Computed values

Compound, System, Method, Remark, Total energy relative to the wurtzite structure [meV per formula unit]
"GaN, layered hexagonal, buckling suppressed by constraint, B dopant on 16.7% of cation sites", "stress-free, one quasi-random Ga40B8N48 cell", r2SCAN meta-GGA, not checked against measurements, 384.2
"zinc and zirconium co-doped zinc blende GaN, 16.7 at.% Zn and 16.7 at.% Zr on the cation sublattice", "stress-free, one quasi-random Ga32Zn8Zr8N48 cell", r2SCAN meta-GGA, not checked against measurements; sensitive to the k-mesh or electronic state, 14.9
layered hexagonal (held flat) Ga0.75Sc0.25N with O on 6.25% of the anion sites and compensating vacancies on 2.08% of the cation sites, "stress-free, one quasi-random Ga35Sc12N45O3 cell", DFT-LDA, not checked against measurements, 227.0
"La-substituted GaN in the zinc blende structure, with a La cation site fraction of 4.17%", "stress-free, one quasi-random Ga46La2N48 cell", r2SCAN+rVV10, not checked against measurements, 19.7
"GaN, layered hexagonal, buckling suppressed by constraint, Sc dopant on 25% of cation sites", "stress-free, one quasi-random Ga36Sc12N48 cell", r2SCAN meta-GGA, not checked against measurements, 278.8
layered hexagonal (held flat) Al0.75Sc0.25N with Be on 6.25% of the cation sites and compensating vacancies on 2.08% of the N sites, "stress-free, one quasi-random Al33Sc12Be3N47 cell", DFT (PBEsol), not checked against measurements, 81.7
"magnesium and silicon co-doped zinc blende GaN, 16.7 at.% Mg and 16.7 at.% Si on the cation sublattice", "stress-free, one quasi-random Ga32Mg8Si8N48 cell", DFT (PBEsol), not checked against measurements, -2.9
"B-substituted AlN in the zinc blende structure, with a B cation site fraction of 25%", "stress-free, one quasi-random Al36B12N48 cell", r2SCAN+rVV10, not checked against measurements, 43.8
"layered hexagonal ZnO co-doped with 16.7 cat% Na and 16.7 cat% Al, held flat", "stress-free, one quasi-random Zn32Na8Al8O48 cell", r2SCAN+rVV10, not checked against measurements, 64.0
vacancy-compensated Si-doped rocksalt Al₀.₆₇Sc₀.₃₃N (Si on 6.25% and vacancies on 2.08% of all cation sites), "stress-free, one quasi-random Al28Sc16Si3N48 cell", DFT-LDA, the same calculation in r2SCAN+rVV10 missed its lab check, 28.8
vacancy-compensated Ti-doped rocksalt Al₀.₇₅Sc₀.₂₅N (Ti on 18.8% and vacancies on 6.25% of all cation sites), "stress-free, one quasi-random Al24Sc12Ti9N48 cell", HSE06 on r2SCAN+rVV10 geometries, the same calculation in r2SCAN+rVV10 missed its lab check, -5.2
"magnesium and titanium co-doped zinc blende AlN, 4.17 at.% Mg and 4.17 at.% Ti on the cation sublattice", "stress-free, one quasi-random Al44Mg2Ti2N48 cell", r2SCAN meta-GGA, not checked against measurements, 62.2
"(Be, O)-codoped zb-AlN (Be on 4.17% of cation sites, O on 4.17% of anion sites)", "stress-free, one quasi-random Al46Be2N46O2 cell", DFT-LDA, not checked against measurements, 45.1
layered hexagonal (held flat) AlN with Be on 6.25% of the cation sites and compensating vacancies on 2.08% of the N sites, "stress-free, one quasi-random Al45Be3N47 cell", DFT-LDA, not checked against measurements, 150.9
"Sc-substituted AlN in the zinc blende structure, with a Sc cation site fraction of 4.17%", "stress-free, one quasi-random Al46Sc2N48 cell", DFT-LDA, not checked against measurements, 51.2
zinc blende AlN with Gd on 25% of the cation sites, "stress-free, one quasi-random Al36Gd12N48 cell", DFT-LDA, not checked against measurements, 104.2